- Ruddlesden-Popper Ni2K3F7: r2SCAN+U crystallographic density Dx 3.60 g/cm³, formation energy ΔEcp relative to the most competing phases 0 meV/atom
- rhombohedral Zr5As2Te4 in #166: r2SCAN+rVV10 formation energy per atom -1.17 eV/atom
- KTiF4 in P4/mmm: HSE06+D3 calculated smallest direct gap 3.28 eV, crystallographic density Dx 2.73 g/cm³
- rhombohedral PtSnI6 (platinum tin iodide) in #146, gap: HSE06, wavelength: 589, thickness: 500: r2SCAN+rVV10 with independent particles and HSE06's gap high-frequency dielectric constant ε∞ in the independent-particle approximation 9.19
- MnU2O2Te2 in P-4m2: r2SCAN+rVV10 crystallographic density Dx 8.78 g/cm³, formation energy ΔEcp relative to the most competing phases 18 meV/atom, crystal binding energy relative to isolated atoms 5.80 eV/atom
- monoclinic KNaCoO3 (potassium sodium cobalt oxide) in #9: r2SCAN+rVV10 magnetic moment per atom 0.00 μB/atom
- cubic SrTiO3 in Pm-3m: r2SCAN+U B0 189 GPa [lab value: bulk modulus = 179 GPa]
- K2TiSe3 in Cmc21: PBE calculated bandgap 0.84 eV